Computed values

DFT (PBE) gives ordered ScGa0.5Al0.5O3 (Cm) (at 5 GPa) a lattice parameter along the a axis of 12.07 angstrom, a cell parameter along the b axis of 3.153 angstrom, a c lattice constant of 5.770 angstrom, a calculated density of 4.289 g cm⁻³, an average nearest-neighbor distance of 1.898 angstrom and a smallest first-neighbour distance of scandium of 1.991 angstrom.